Q: What does HISS give for the $\mathrm{Nb_{Mo}}$ defect in La$_2$MoO$_5$ (No. 87) (1 out of 4)?
A: The calculated widest gap near the Fermi level is 1.171 eV and the calculated gap between filled and empty levels is 0.000 eV.

Task: estimate the HSE03 result for the (110) surface of Ra2SrPtO6 (Fm-3m) (6.1 Å film) (remark: doubtful).
Answer: calculated smallest direct gap 0.372 eV